Computed values

NbPd8Al2 in C2/m / r2SCAN / formation energy per atom: -0.58 eV atom⁻¹